Calculated properties

1. monoclinic KFeSe2 [C2/c], (001) biaxial strain, ε = +1%: SevenNet-l3i5 (machine-learned potential) volume per atom 28.2 Å³ per atom
2. sinoite (Si2N2O): MS2 electron effective mass m* 0.45 mₑ